According to ωB97M-V//ωB97X-D3(BJ), the gas-phase dissociation MoOCl(OMe)⁺ → MoO(OMe)⁺ + Cl (remark: not checked against measurements) has an energy change on dissociation at 0 K of 3.65 eV.

At the LAK on r²SCAN geometries level, In<sub>2</sub>O<sub>3</sub>:F (Ia-3, 4.17% of O sites, [F] = 1.9×10²¹ cm⁻³) (non-SOC calculation, ordered array of neutral impurities, host at its undoped r2SCAN lattice constants) (remark: not checked against measurements) shows an energy of the lowest VBM-derived level in the doped crystal relative to the undoped VBM of -0.097 eV, a weight of the lowest split VBM level in the spectral function of 36 %, a doping-induced shift of the second-lowest VBM-derived level of -0.020 eV and a spectral weight (SW) of the second lowest of the levels split from the top of the valence band of 59 %.

According to PBE0-D3(BJ)//ωB97X-D3(BJ), gaseous Si(NEtMe)(OMe)2 (name: (ethylmethylamido)dimethoxosilicon) (remark: not checked against measurements) has a VIE of 7.10 eV, an adiabatic ionization energy of 5.64 eV, an EA_vert of 0.30 eV, an adiabatic electron affinity of 1.18 eV and a vertical detachment energy of the anion of 1.98 eV.

According to r²SCAN-D4//ωB97X-D3(BJ), the gas-phase dissociation RhCp(C2H4) → Rh(C2H4) + Cp (remark: not checked against measurements) has a bond dissociation energy at 0 K of 3.27 eV.

At the r²SCAN+rVV10 on rescaled r²SCAN geometries level, a neutral vacant ruthenium site in AlRu (#221) (with pure ruthenium as the reservoir for the removed atom) (remark: not checked against measurements) shows a formation energy E<sub>f</sub> of 1.90 eV.

At the DFT-r2SCAN level, vacancy-assisted diffusion of substitutional palladium on silver sites in Ag (path: the lowest for long-range travel) shows an E<sub>m</sub> of 1.01 eV.

At the r²SCAN + Landauer transport level, B occupying an interstitial site at the (131) twin boundary of C54-structured TiSi<sub>2</sub> (1.37 solutes/nm², a < b < c setting) (remark: this method missed its lab check on pure metals' clean boundaries; may not be converged) shows an additional specific resistance due to the solute of 0.040 fΩ m², a RA of 1.98 fΩ m², a mean electron reflection probability of 55.3 % and an area-normalized Landauer conductance of 0.2789 ×10¹⁵ S/m².

At the r²SCAN+rVV10 level, a Si atom (in Cl3Si; bonded to 3 Cl, and to 2 O of the surface) of reacted SiCl4 (split into Cl3Si (on Hf and O) and Cl (on Hf)) on (-111)-oriented monoclinic HfO<sub>2</sub> after surface hydroxylation (2.3 × 10¹⁴ terminal and 2.3 × 10¹⁴ bridging OH groups/cm²) (adsorbed at an areal density of 0.76/nm²) (remark: other products may be lower) shows a distance from Si to its nearest bonded Cl neighbour of 2.12 Å, a distance from Si to its farthest bonded Cl neighbor of 2.15 Å, a shortest adsorbate–surface Si–O distance of 1.69 Å, a maximum Si–O bond distance to the substrate of 1.75 Å and a vertical offset Δz from the highest non-H atom of the pre-adsorption surface of 0.7 Å.